Computed values

[DFT-HSE06] zinc- and zirconium-codoped wurtzite AlN, with 16.7% and 16.7% of cation sites occupied, respectively, zero external stress, random alloy modelled by one Al32Zn8Zr8N48 SQS: clamped static relative permittivity perpendicular to the c axis = 9.87, ε33^S (static) = 13.75